Calculated properties

Ca at the Σ5 (001) twist grain boundary in bcc Mo, most stable site, one solute atom per 0.99 nm² by r²SCAN => shortest Ca-Mo distance from the solute 2.79 Å, Bader charge of the Ca solute 1.14 e, Voronoi volume of the Ca solute 19.0 Å³
(0001)-oriented β-Si3N4 with 6.0 NH2 and 6.0 NH surface species per nm², band of the antisymmetric N-C stretch of CH3 bonded to N (2 modes per cell) at the reacting site after the step N-H* + Hf(NMe2)4 → N-Hf(NMe2)3* + HNMe2, in-plane cell area of 1.5 nm² by rev-vdW-DF2 (remark: not checked against measurements; the product may have lower forms) => infrared intensity (per cell, field normal to the surface) 12 km/mol
MoSi2 (I4/mmm), diffusion of interstitial hydrogen by PBEsol on rescaled r2SCAN geometries (remark: not checked against measurements) => migration barrier for diffusion within the (001) plane (without zero-point energy) 0.42 eV, migration barrier for diffusion within the (001) plane (with zero-point energy from r2SCAN) 0.42 eV
thermal ALD of Ir on Ir(111) from Ir(Me-amd)(CO)2, then (CH3)3CNH2, doses: 10 Pa for 2 s then 100 Pa for 10 s, with 5 s purges, Me-amd: N,N'-dimethylacetamidinate by a mean-field microkinetic model on rev-vdW-DF2 (worse than guessing on published processes) (remark: this model missed its lab check; the model has no sink for the precursor's carbon, so any that stays limits growth; no growth of Ir, with solid C favoured; that may be false, as this functional puts deposition too far uphill) => net Ir growth per cycle (100 °C) 0.019 atoms/nm²
hexagonal BN, C_N–Mg_B center, at the measured lattice, charge +1, spin 1/2, about Cs symmetry, nucleus: B with 2 N at 1.42 to 1.45 Å and 1 C at 1.49 Å, 2.93 Å from the atom with the most spin, mean of 2 alike by DD-PBE0 on HSE06 geometries => isotropic ¹¹B hyperfine coupling a 10.9 MHz, axial ¹¹B hyperfine coupling b (A∥ = a + 2b) -1.81 MHz, quadrupole coupling eQVzz/h of ¹¹B 3.83 MHz, net spin on the atom (in its Voronoi cell) -0.004 electrons
the reaction CuI* + H* → Cu* + HI* on Al-terminated θ-CuAl2(001) precovered with 19.2 H per nm², 1.46 nm² cell by RPBE//rev-vdW-DF2 (remark: this method puts whole depositions too far uphill; the surface itself rearranges) => reaction energy (each species adsorbed separately) 0.95 eV
clean (110)-oriented InP surface, Cl atom (bonded to In of the surface) of reacted SiH2Cl2 (split into ClH2Si (on P) and Cl (on In)), θ = 0.68 nm⁻² by r2SCAN+rVV10 (remark: other products may be lower) => bond length Cl-In (to the surface) 2.38 Å, height above the adsorbate-free surface's top heavy atom 1.7 Å
isolated Sb atom adsorbed on the basal plane of single-layer 1T-HfS2 by r2SCAN+rVV10 (remark: not checked against measurements) => adsorption energy from the free atom (negative if bound) -0.480 eV
interstitial C defect in the near-interface region of a SiO2/4H-SiC(1-100) stack, interface 2, 1.0 Å inside the a-SiO2, the +2 charge state binding to 1 C and 3 Si, the -2 state to 1 C and 2 Si by HSE06 (remark: one site in one model; a metastable level; includes a wider rearrangement of the stack; the defect moves or rebonds away from this site; not converged with the cell's size; this method missed its lab check) => transition level above valence band of 4H-SiC (+1/0) 0.01 eV, transition level below conduction band of 4H-SiC (+1/0) 3.13 eV, transition level above valence band of amorphous SiO2 (+1/0) 2.48 eV, transition level below conduction band of amorphous SiO2 (+1/0) 4.99 eV
NiSi2 (Fm-3m), F trapped at a vacancy of Si, F next to 1 Si and 1 Ni, including the vacancy's formation, F taken from HF with release of H2, removed Si referred to the pure element by r2SCAN+rVV10 on rescaled r2SCAN geometries (remark: not checked against measurements) => solution energy (without zero-point energy) 1.58 eV, solution energy (with zero-point energy from r2SCAN) 1.53 eV
regular Si-Si bond plus added chlorine in the near-interface region of SiO2-covered Si(001) (model 3), distance from interface 1 into the Si: 1.6 Å by r²SCAN (remark: one site in one model; the passivant doesn't stay bonded at the defect; the defect moves or rebonds away from this site; its depth differs with its charge; not checked against measurements) => binding energy (positive if bound) relative to a free Cl atom (charge 0 before and after) 1.70 eV, binding energy (positive if bound) relative to a free Cl atom (Fermi level at the VBM of Si) 1.70 eV, binding energy (positive if bound) relative to a free Cl atom (Fermi level at mid-gap of Si) 1.70 eV
clean niobium (110) surface, ordered monolayer of the thiol C18H38S (R-SH → RS* + ½ H2, R = octadecyl), molecular coverage 4.34 nm⁻², 1 per periodic cell by r2SCAN+rVV10 on rev-vdW-DF2 geometries (remark: not checked against measurements) => reaction energy per molecule (from the uncoated surface and the gas, negative if favourable) -4.42 eV, work function of the uncoated surface 4.68 eV
solid Sc(C8H13O3)3 (C8H13O3 has SMILES CC([O-])=CC(=O)OC(C)(C)C), molecular crystal, space group P21/c, Z = 4 in the primitive cell, hypothetical structure based on the Fe analogue by r2SCAN+rVV10//rev-vdW-DF2 (remark: the same calculation in rev-vdW-DF2 missed its lab check on differences between like compounds) => static sublimation energy (no vibrations) 166.8 kJ/mol, sublimation enthalpy at 298 K (estimated as the static energy minus 2RT) 161.8 kJ/mol
amorphous InGaZnO4, O atom (neighbours Ga at 1.89 Å (which has 3 O), Zn at 1.99 Å (4 O), Zn at 2.04 Å (4 O), In at 2.25 Å (5 O); 2.82 Å from the defect) at an O vacancy holding one H (charge 0; as H on metal; the missing O was bonded to 1 In, 1 Ga and 2 Zn; nearest metals Ga at 2.0 Å, Zn at 2.2 Å, In at 2.3 Å, Zn at 2.4 Å and In at 3.5 Å) by r²SCAN (remark: not checked against measurements; a learned potential made the glass; it may ionize in a larger cell; this form is never the stable one in HSE06) => isotropic ¹⁷O hyperfine coupling -138 MHz, principal ¹⁷O hyperfine value (smallest in size) -127 MHz, principal ¹⁷O hyperfine value (middle in size) -128 MHz, principal ¹⁷O hyperfine value (largest in size) -160 MHz
baddeleyite-type HfO2, Sr_Hf–Cu_i center, charge 0, spin 1/2, about C1 symmetry, nucleus: Sr with 7 O at 2.27 to 2.48 Å, part of the defect, 3.04 Å from the atom with the most spin by DD-PBE0 on HSE06 geometries (remark: the isotropic part lacks core polarization) => isotropic ⁸⁷Sr hyperfine coupling a 0.67 MHz, axial ⁸⁷Sr hyperfine coupling b (A∥ = a + 2b) 0.03 MHz
polar Pca2₁ Hf0.25Zr0.75O2 containing Gd on 6.25% of cation sites together with compensating O-site vacancies on 1.56% of O sites, cell and ions relaxed to zero stress, single Zr23Hf7Gd2O63 SQS cell by PBEsol (remark: not checked against measurements) => mean optical permittivity 5.35